r²SCAN + Landauer transport predicts that Al at the Σ7 (111) twist grain boundary in fcc Cu (substituting for Cu, 2.58 solute atoms per nm²) (remark: this method missed its lab check on pure metals' clean boundaries; the solute changed the boundary's structure; may not be converged) has a specific resistance added to the clean boundary's of 0.029 fΩ m², a specific resistance of 0.133 fΩ m², a mean electron reflection probability of 12.9 % and a Landauer conductance per area of 0.9720 ×10¹⁵ S/m².
LAK + Landauer transport gives the Σ5 (210)[001] symmetrical tilt grain boundary of CsCl-type NiAl with interstitial hydrogen (5.45 solute atoms/nm²) (remark: the same calculation in r2SCAN missed its lab check on pure metals' clean boundaries; may not be converged) a specific resistance added to the clean boundary's of 0.132 fΩ m², a specific resistance of 0.983 fΩ m², a mean electron reflection probability of 49.9 % and a Landauer conductance per area of 0.5078 ×10¹⁵ S/m².